Computed values

Within r2SCAN meta-GGA, Ca2OSe (space group R-3m) is found to have a cell volume per atom of 19.4 A^3/atom.

the ruthenium silver germanide Ru2AgGe (space group P1, no. 1) was studied in r2SCAN meta-GGA, where its cell volume per atom equals 14.9 A^3/atom.